First-principles data

Task: estimate the PBEsol result for the (10-10) surface plane of AlCu [R-3m, #166] (4.8 Å thick layer).
Answer: DOS near EF (about ±0.2 eV) 0.379 states/eV per atom

Task: estimate the PBE result for the (100) surface plane of Ru5Ni [Pmn2_1, #31] (6.8 Å thick layer).
Answer: DOS near EF (about ±0.2 eV) 1.473 states/eV per atom

Q: What does PBE give for Heusler MnNi2Sb?
A: The DOS near EF (about ±0.2 eV) is 0.540 states/eV per atom, the average electron speed at the Fermi level is 4.609 10⁵ m/s, the spin polarisation in the vicinity of the Fermi level is -9.58 % and the highest spin moment of any atom is 3.473 μ_B.

Q: What does PBEsol give for TaWN2 [P3m1, #156]?
A: The DOS near EF (about ±0.2 eV) is 0.784 states/eV per atom.